Simulation summary

- Al₄Zr₂C₅ (R3̄m, rhombohedral), (101̄0) biaxial strain, ε = +0.75%: r2SCAN meta-GGA cell length a 3.338 Å, c-axis lattice parameter 41.31 Å, volumetric mass density 4.356 g/cc, average nearest-neighbour interatomic distance 2.094 Å, shortest Zr–X distance (X in the first shell) 2.359 Å, distance from zirconium to the furthest atom in its first coordination sphere 2.396 Å
- SrCaS₂O₈ (R3̄, rhombohedral), +0.8% uniaxial deformation along [0001]: HSE06 hybrid DFT cell length a 4.965 Å, c-axis lattice parameter 22.17 Å, volumetric mass density 3.366 g/cc, average nearest-neighbour interatomic distance 1.656 Å, shortest O–X distance (X in the first shell) 1.467 Å, distance from oxygen to the furthest atom in its first coordination sphere 1.467 Å